Simulation summary

[r2SCAN+SOC] tetragonal Zr₄RhGe (No. 97), Sb_Ge defect, 1-in-4 replacement: density of states within about 0.4 eV of the Fermi level = 0.952 states/eV per atom